Calculated properties

Compound; Symmetry; Theory; Result
orthorhombic TbFeB4; Pbam; DFT (r2SCAN); "density ρ 7.41 g/cm^3; decomposition energy (negative if stable) -20 meV/atom; total DOS at the Fermi energy 0.22 per eV per atom"
cubic RbY3F10 (111) surface; Fm-3m; band alignment in G0W0 (on r²SCAN's bands); "ionisation potential of the most stable crystal face from one-shot GW 11.31 eV; E_vac − E_CBM (G0W0, most stable face) 0.05 eV"
orthorhombic Zn3Au2O6; Cccm; DFT (r2SCAN); bulk modulus 103 GPa
NiCoTe4; P2/m; DFT (r2SCAN); formation energy -0.16 eV atom⁻¹